Computed values

Crystal	Symmetry	System	Method	Remark	Result
reaction Cu(acac)2* → Cu(acac)* + acac* on Al-terminated θ-CuAl2(001)	-	acac: acetylacetonate	RPBE//rev-vdW-DF2	this method puts whole depositions too far uphill; the surface itself rearranges	reaction energy E_rxn, non-interacting separate adsorbates -1.33 eV
Cu diffusion along the Σ11 symmetric tilt grain boundary of fcc Al with boundary plane (332) and tilt axis [1-10]	-	-	r2SCAN	this method missed its lab check	substitutional Cu energy relative to the most stable Cu site there 0.21 eV; energy of the Cu–vacancy pair on the Al lattice sites above the Cu ground-state configuration there 0.51 eV; relative stability of the Cu interstitial/interstitialcy (energy above the lowest-energy Cu state there) 0.00 eV
a-In–Ga–Zn–O with cation ratio In:Ga:Zn = 1:4:1	-	In atom (bonded to 5 O and 1 H; to 6 O without the defect; 2.21 Å from the defect) at an O vacancy holding one H (charge +1; as H on metal; the missing O was bonded to 1 In, 1 Ga and 2 Zn; nearest metals Zn at 1.9 Å, Zn at 1.9 Å, In at 2.2 Å, Ga at 2.5 Å and Ga at 3.6 Å)	HSE06 on r²SCAN geometries	such values missed their lab check, which had only other elements; a learned potential made the glass	¹¹⁵In nuclear quadrupole coupling constant (C_Q) 274 MHz
zinc blende AlN with Li on 8.33% of the cation sites and Ti on 16.7% of the cation sites	-	stress-free, one quasi-random Al36Ti8Li4N48 cell	r2SCAN	not checked against measurements	a lattice parameter 4.424 Å
conversion of HCl and GeH(OH)(SiH3)2 to H2O and GeHCl(SiH3)2 in an aqueous medium	-	1 M undissociated species in pure water, implicit solvent only	ωB97M-V/SMD//B3LYP-D4	checked against only a few measurements	reaction free energy at 25 °C -58.5 kJ/mol; electronic reaction energy -73.1 kJ/mol
H diffusion along the Mo(110)/β-Si3N4(0001) coincidence interface	-	15:2 lattice match, 19.5° rotation, strains of 3.6% and 1.5% in Si3N4	r2SCAN	this method missed its lab check; an idealized interface	substitutional H energy relative to the most stable H site there 1.12 eV; E(H_i) − E(most stable H state there) 0.00 eV
indium gallium zinc oxide InGaZnO4	P2/m	vacancy on the indium sublattice adjacent to an interstitial hydrogen atom, ordered cation arrangement, at the In site with 6 O nearest neighbours, mean distance 2.19 Å, net magnetization 1 μB in charge state +1 and 0 μB in charge state 0	HSE06	one charge is never the lowest (negative U); such barriers missed their lab check, and real ones can be far lower	electron capture barrier Eb (classical, CCD, initial charge state q = +1) 0.00 eV; non-radiative electron-capture barrier by Marcus theory, starting from charge state +1 0.00 eV; classical activation energy for hole capture at charge 0, from the CC diagram 0.00 eV; Marcus barrier height for hole trapping at the defect with charge 0 0.00 eV
the reaction cyclo[CH2CHCHCHCHCH]* → C6H6* + H* on Si/Ti-terminated C54-TiSi2(131) (axes a < b < c)	-	-	r²SCAN+rVV10//rev-vdW-DF2	not checked against measurements	reaction energy E_rxn, non-interacting separate adsorbates -0.33 eV
non-polar orthorhombic HfO2 (space group Pbcn) co-doped with 6.25 cat.% Sr and 6.25 cat.% Mo	-	zero stress, one Hf28Sr2Mo2O64 special quasirandom structure (SQS)	r2SCAN	not checked against measurements	shortest cell edge in the pseudocubic setting 4.945 Å; pseudocubic lattice parameter bpc, with apc ≤ bpc ≤ cpc 5.225 Å; longest pseudocubic lattice parameter 5.737 Å
clean TiO2(110) (rutile)	-	ligand transfer O* + Hhfac → O-H* + hfac*, which hands hfac to a top Ti atom (originally bonded to 5 O), A = 1.15 nm² per surface cell	r²SCAN+rVV10	sensitive to the slab's thickness	new oxygen–titanium bond length in the product 1.96 Å; new hydrogen–oxygen bond length in the product 1.00 Å
[Pt(SO4)(OH)(H2O)2]− in water	-	square planar, singlet, ligand bound by 1 sulfuryl O; ligand, in any protonation state: sulfate	ωB97M-V/SMD//B3LYP-D4 with 12 explicit outer waters	-	net IAO charge on the outer-sphere waters -0.15 e
a-In–Ga–Zn–O with cation ratio In:Ga:Zn = 2:3:1	-	Ga atom (with a share of the trapped electrons; neighbours O at 1.87, 1.87 and 1.88 Å; nearest metal In at 2.66 Å; 1.64 Å from the defect) at an O vacancy (charge 0; the missing O was bonded to 2 In and 2 Ga; nearest metals Ga at 1.6 Å, In at 1.8 Å, In at 2.5 Å, Ga at 2.8 Å and Zn at 2.9 Å)	LAK on r²SCAN geometries	such values missed their lab check; a learned potential made the glass; the sign means little, as η is near 1	⁷¹Ga quadrupole coupling C_Q (eQV_zz/h) -17.9 MHz; quadrupolar asymmetry parameter ηQ 0.86
gas-phase dissociative electron attachment e⁻ + Mo(acac)3 → Mo(acac)2 + acac⁻	-	acac: acetylacetonato	PBE0-D3(BJ)//ωB97X-D3(BJ)	not checked against measurements	0 K thermochemical threshold energy 1.28 eV
B/P co-doped amorphous silica (3 B and 2 P per 14 Si, Si28B6P4O75 supercell)	-	reaction Si-O + CH3OH → Si-OCH3 + H-O of one molecule with one Si-O bond, one representative site, d(Si–O) = 1.61 Å, ∠Si–O–Si = 137°, attacked Si bound to 4 O, leaving O to 2 Si	PBE0-D3(BJ) on r²SCAN+rVV10 geometries	the same calculation in r2SCAN+rVV10 missed its lab check on reaction energies; the glass is a bond-switching model	overall reaction energy from the free gas molecule and guest-free glass to the product (negative if downhill) 0.61 eV
gas-phase protonolysis TS for Sn(CH3)3F + HF → Sn(CH3)2F2 + CH4	-	singlet pathway	ωB97X-D3(BJ)	-	breaking Sn–C bond length 2.34 Å; Sn-C Mayer bond order (breaking bond) 0.63; breaking H–F bond length 1.22 Å; H-F Mayer bond order (breaking bond) 0.38; bond-forming Sn···F distance 2.26 Å; MBO of the forming Sn–F bond 0.36
gaseous FeCp(NH2)	-	name: amido(cyclopentadienyl)iron	G0W0@ωB97X-D3(BJ)//ωB97X-D3(BJ)	not checked against measurements	EB of occupied level 7 (numbered from the HOMO, degenerate levels grouped) 9.2 eV; EB of occupied level 8 (numbered from the HOMO, degenerate levels grouped) 10.4 eV; EB of occupied level 9 (numbered from the HOMO, degenerate levels grouped) 10.5 eV; EB of occupied level 10 (numbered from the HOMO, degenerate levels grouped) 11.4 eV; EB of occupied level 11 (numbered from the HOMO, degenerate levels grouped) 11.9 eV; EB of occupied level 12 (numbered from the HOMO, degenerate levels grouped) 12.3 eV